{"formula": "Ba2TlPCl2", "sg": "P-6m2", "case": "(11-20) surface, 4.4 Å film", "xc": "r2SCAN", "EA [eV]": 2.3}
{"formula": "orthorhombic Sb2Se3", "sg": "Pnma", "case": "sheet, 1 layer", "experimental value": "Sb2Se3 (Pnma): electron affinity 4.15 eV", "xc": "LDA", "EA [eV]": 4.7}
{"formula": "SrYAgSe3", "sg": "P21/m", "case": "(100) surface, 8.0 Å film", "xc": "HSE06", "EA [eV]": 3.8}
{"formula": "MgHgZnTe3", "sg": "Cm", "case": "(010) surface, 4.5 Å film", "xc": "HSE06", "EA [eV]": 3.1}
{"formula": "Cs₂CuBrCl₆ (100)", "sg": "No. 139", "case": "d_slab = 7.5 Å", "xc": "PBEsol", "EA [eV]": 5.8}
{"formula": "Mg2GeO4", "sg": "Fddd", "case": "(001) surface, 8.1 Å film", "xc": "r2SCAN+D3(BJ)-ATM", "EA [eV]": 3.4}
{"formula": "Hf2SnS6", "sg": "P-31m", "case": "sheet, 3 layers", "xc": "optB88-vdW", "EA [eV]": 6.2}
{"formula": "RbLiHgF₆ (rubidium lithium mercury fluoride)", "sg": "No. 149", "case": "(112̄0)-oriented surface, d_slab = 8.1 Å", "xc": "PBEsol", "remark": "doubtful: the smearing may have much effect on the result", "EA [eV]": 7.5}
{"formula": "MgSbSe₂I (100)", "sg": "No. 12", "case": "d_slab = 13.2 Å", "xc": "HSEsol", "EA [eV]": 4.5}
{"formula": "Nb₂Mo₃S₇Se₃", "case": "neutral S vacancy (site 6 of 7) in a sheet, supercell size: 30 atoms", "xc": "r2SCAN+D3(BJ)", "remark": "doubtful", "EA [eV]": 6.0}
{"formula": "HfSn2S3Se3", "case": "neutral Sn-on-Se antisite (next to 2 Hf and 1 Sn) in a sheet, 27-atom cell", "xc": "PBEsol", "remark": "doubtful", "EA [eV]": 5.3}
{"formula": "Hf₂Pt₂S₃Se₅", "case": "neutral Se vacancy (site 2 of 3) in a sheet, supercell size: 36 atoms", "xc": "HSE06", "remark": "doubtful", "EA [eV]": 4.7}